First-principles data

1. clean Si0.5Ge0.5(001)-(2×1) surface, pseudomorphically strained to Si (−2.0% strain), reaction Ge (adatom) + Si (top layer) → Ge (top layer) + Si (adatom) (an adatom's exchange into the top layer), lateral cell area of 2.36 nm²: transition-state theory on rev-vdW-DF2//r2SCAN+rVV10 (remark: not checked against measurements; one random arrangement of the alloy) log10 of the rate constant in s⁻¹ at 400 °C 5.1, log10 of the rate constant in s⁻¹ at 600 °C 6.9, log10 of the rate constant in s⁻¹ at 800 °C 8.1, log10 of the rate constant in s⁻¹ at 1000 °C 8.8
2. Ir(111) surface, no adsorbates or surface termination groups, reaction Br* + H* → HBr (ligand's removal by adsorbed hydrogen; following HBr → Br* + H*), lateral cell area of 1.02 nm²: transition-state theory on r2SCAN+rVV10 (remark: not checked against measurements; the products lie above the transition state) log10 of the rate constant in s⁻¹ at 100 °C -7.1, log10 of the rate constant in s⁻¹ at 200 °C -2.7, log10 of the rate constant in s⁻¹ at 300 °C 0.2, log10 of the rate constant in s⁻¹ at 400 °C 2.2